DFT results

In$_3$Ga$_3$As$_5$Sb (space group Pm); PW91 (remark: doubtful: it includes the strain energy of another functional's geometry); formation energy -0.25 eV per atom
MoTiS4 (space group P-6m2); DFT (LDA) (remark: doubtful: it includes the strain energy of another functional's geometry); formation energy -1.26 eV per atom
In2AlN3 (space group Imm2); PW91 (remark: doubtful: it includes the strain energy of another functional's geometry); formation energy -0.37 eV per atom
NaLaZr$_2$O$_6$ (sodium lanthanum zirconium oxide) (space group Fm$\bar{3}$m); DFT-PBEsol (remark: doubtful: it includes the strain energy of another functional's geometry); formation energy -3.13 eV per atom
V$_2$Sb$_2$Fe$_2$O$_9$ (space group P2$_1$/c); PBE+U; formation energy -1.96 eV per atom
beta-tin(IV) nitride (space group P6$_3$/m); SevenNet-l3i5 (machine-learned potential); formation energy 0.26 eV per atom
ZrF$_4$ (zirconium fluoride) (space group P2/c); SevenNet-l3i5+D3(BJ) (machine-learned potential); formation energy -3.66 eV per atom; vs measured: ZrF4 (C2/c): formation enthalpy = -1911 kJ/mol (298 K, fluorine bomb calorimetry)
Cd4Te3Se (space group P-43m); PET-OMat-S+D3(BJ) (machine-learned potential); formation energy -0.39 eV per atom
ordered Mg$_{0.4}$Zn$_{0.6}$O (space group Cm); DFT-r2SCAN; formation energy -2.16 eV per atom
intermetallic WMn$_2$Sn (space group Fm$\bar{3}$m); DFT (LDA); formation energy 0.14 eV per atom
V$_6$Ni$_{16}$Si$_7$ (vanadium nickel silicide) (space group Fm$\bar{3}$m); DFT-PBE; formation energy -0.47 eV per atom
Cs2Ge2Cl3Br3 (space group P-4m2); DFT-PBEsol; formation energy -1.32 eV per atom